DFT (PBE) gives substitutional indium on the tungsten site (site 2 of 2) in tungsten mononitride (P63/mmc, No. 194) (1 of 16 replaced) a substitution energy of 2.09 eV.

r2SCAN meta-GGA predicts that Sn3Se2Te (Immm, No. 71) has a theoretical band gap of 0.00 eV.

MACE-MPA-0 (machine-learned potential) predicts that a neutral nitrogen interstitial in fcc copper (vs. pure elements, 27 atoms/cell) has a defect formation energy of 2.00 eV.

DFT (PBEsol) predicts that substitutional lead on the indium site (next to 1 As and 3 P) in Ga2In3PAs4 (Cm, No. 8) (1 of 9 replaced) has a lattice constant a of 7.260 Å, a lattice constant b of 4.190 Å, a lattice constant c of 17.18 Å, a mean distance from the doped site to its 4 nearest neighbours of 2.695 Å and a change in volume per atom of 1.489 %.